First-principles data

Formula; System; Theory; Remark; Solute binding energy relative to a substitutional site in bulk NiSi, negative if bound [eV]
NiSi (MnP-type), (110) twin boundary, As on Si site; solute on the most highly compressed Si site, 0.68 nm² of boundary per solute atom; r²SCAN; not checked against measurements; 0.28